Compound	Case	Functional	Remark	Result
amorphous phase of In-Ga-Zn-O with 1:1:2 cation stoichiometry	Zn atom (bonded to 4 O; to 5 O without the defect; 2.41 Å from the defect) at an O vacancy holding one H (charge +1; as H on metal; the missing O was bonded to 1 In, 1 Ga and 2 Zn; nearest metals Zn at 1.9 Å, Ga at 1.9 Å, In at 2.2 Å, Zn at 2.4 Å and In at 3.4 Å)	LAK on r²SCAN geometries	such values missed their lab check; a learned potential made the glass	⁶⁷Zn NMR quadrupolar coupling parameter C_Q 31.6 MHz
amorphous InGaZnO4 of low density (5.53 g/cm³)	Zn atom (bonded to 4 O; 3.80 Å from the defect) at interstitial H (charge -1; as a hydroxyl; nearest metals Zn at 2.4 Å, Zn at 2.4 Å, Ga at 2.5 Å, In at 2.9 Å and Ga at 2.9 Å)	r2SCAN	such values missed their lab check; a learned potential made the glass; metals trap two of the electrons, and in HSE06 such forms are almost never as stable as charge +1; includes a lasting rearrangement of the glass; the sign means little, as η is near 1	⁶⁷Zn NMR quadrupolar coupling parameter C_Q -17.7 MHz; quadrupolar asymmetry parameter ηQ 0.98
amorphous phase of In-Ga-Zn-O with 1:1:4 cation stoichiometry	Zn atom (bonded to 5 O; to 4 O without the defect; 2.40 Å from the defect) at interstitial H (charge -1; as a hydroxyl; nearest metals Zn at 2.4 Å, Zn at 2.4 Å, Ga at 3.1 Å, In at 3.4 Å and Ga at 3.4 Å)	r2SCAN	such values missed their lab check; a learned potential made the glass; metals trap two of the electrons, and in HSE06 such forms are almost never as stable as charge +1	⁶⁷Zn NMR quadrupolar coupling parameter C_Q 16.2 MHz; quadrupolar asymmetry parameter ηQ 0.29
amorphous In-Zn-O with In:Zn = 1:2	Zn atom (bonded to 4 O; 3.34 Å from the defect) at an O vacancy holding one H (charge +1; as H on metal; the missing O was bonded to 1 In and 2 Zn; nearest metals Zn at 1.9 Å, In at 2.0 Å, Zn at 2.0 Å, In at 3.2 Å and Zn at 3.3 Å)	LAK on r²SCAN geometries	such values missed their lab check; a learned potential made the glass	⁶⁷Zn NMR quadrupolar coupling parameter C_Q 26.1 MHz
amorphous phase of In-Ga-Zn-O with 5:1:6 cation stoichiometry	Zn atom (bonded to 6 O; to 5 O without the defect; 2.45 Å from the defect) at interstitial H (charge -1; as a hydroxyl; nearest metals Zn at 2.5 Å, In at 2.6 Å, In at 2.6 Å, Ga at 2.7 Å and Zn at 2.9 Å)	HSE06 on r²SCAN geometries	such values missed their lab check; a learned potential made the glass; it may ionize in a larger cell; metals trap two of the electrons, and in HSE06 such forms are almost never as stable as charge +1	⁶⁷Zn NMR quadrupolar coupling parameter C_Q 5.0 MHz
amorphous In-Zn-O with In:Zn = 1:1	Zn atom (with a share of the trapped electrons; neighbours O at 1.90, 1.94 and 1.97 Å; nearest metal Zn at 3.04 Å; 2.55 Å from the defect) at an O vacancy (charge 0; the missing O was bonded to 3 In and 1 Zn; nearest metals In at 2.0 Å, In at 2.4 Å, Zn at 2.6 Å, In at 2.8 Å and Zn at 3.4 Å)	HSE06 on r²SCAN geometries	such values missed their lab check; a learned potential made the glass	⁶⁷Zn NMR quadrupolar coupling parameter C_Q 45.2 MHz; quadrupolar asymmetry parameter ηQ 0.36
amorphous In-Ga-Zn oxide (In:Ga:Zn = 1:3:6)	Zn atom (bonded to 4 O; 2.85 Å from the defect) at interstitial H (charge +1; as a hydroxyl; nearest metals Ga at 2.4 Å, In at 2.6 Å, In at 2.6 Å, Zn at 2.7 Å and Zn at 2.9 Å)	HSE06 on r²SCAN geometries	such values missed their lab check; a learned potential made the glass	⁶⁷Zn NMR quadrupolar coupling parameter C_Q -21.9 MHz
amorphous In-Zn-O with In:Zn = 1:3	Zn atom (bonded to 4 O; 3.52 Å from the defect) at an O vacancy (charge +2; the missing O was bonded to 2 In and 2 Zn; nearest metals In at 2.1 Å, Zn at 2.6 Å, Zn at 2.6 Å, In at 2.7 Å and Zn at 3.2 Å)	LAK on r²SCAN geometries	such values missed their lab check; a learned potential made the glass; includes a lasting rearrangement of the glass	⁶⁷Zn NMR quadrupolar coupling parameter C_Q -8.8 MHz
amorphous In-Ga-Zn oxide (In:Ga:Zn = 2:2:1)	Zn atom (bonded to 4 O at 1.88 to 2.13 Å), defect-free, quenched sample 6	HSE06 on r²SCAN geometries	such values missed their lab check; a learned potential made the glass; the sign means little, as η is near 1	⁶⁷Zn NMR quadrupolar coupling parameter C_Q -23.1 MHz
amorphous phase of In-Ga-Zn-O with 1:3:2 cation stoichiometry	Zn atom (bonded to 4 O at 1.94 to 2.04 Å), defect-free, quenched sample 5	r²SCAN with semicore states	such values missed their lab check; a learned potential made the glass	⁶⁷Zn NMR quadrupolar coupling parameter C_Q 32.8 MHz
amorphous phase of In-Ga-Zn-O with 4:2:3 cation stoichiometry	Zn atom (bonded to 4 O; 3.85 Å from the defect) at interstitial H (charge +1; as a hydroxyl; nearest metals In at 2.6 Å, In at 2.7 Å, Zn at 2.9 Å, In at 3.2 Å and In at 3.3 Å)	HSE06 on r²SCAN geometries	such values missed their lab check; a learned potential made the glass	⁶⁷Zn NMR quadrupolar coupling parameter C_Q -14.9 MHz
amorphous Ga-Zn-O with Ga:Zn = 1:5	Zn atom (bonded to 5 O; to 4 O without the defect; 3.98 Å from the defect) at an O vacancy holding one H (charge +1; as H on metal; the missing O was bonded to 2 Ga and 1 Zn; nearest metals Ga at 1.7 Å, Zn at 1.8 Å, Ga at 3.0 Å, Zn at 3.5 Å and Zn at 3.5 Å)	r2SCAN	such values missed their lab check; a learned potential made the glass; includes a lasting rearrangement of the glass	⁶⁷Zn NMR quadrupolar coupling parameter C_Q -11.5 MHz; quadrupolar asymmetry parameter ηQ 0.47
amorphous Ga-Zn-O with Ga:Zn = 1:1	Zn atom (bonded to 4 O; 3.97 Å from the defect) at an O vacancy (charge 0; the missing O was bonded to 1 Ga and 2 Zn; nearest metals Ga at 1.4 Å, Zn at 1.6 Å, Zn at 2.2 Å, Ga at 3.1 Å and Ga at 3.5 Å)	HSE06 on r²SCAN geometries	such values missed their lab check; a learned potential made the glass	⁶⁷Zn NMR quadrupolar coupling parameter C_Q 19.9 MHz